Calculated properties

Compound; Symmetry; Theory; net magnetization [μB/atom]
Au2HfIn; P4/mmm; DFT (r2SCAN); 0.00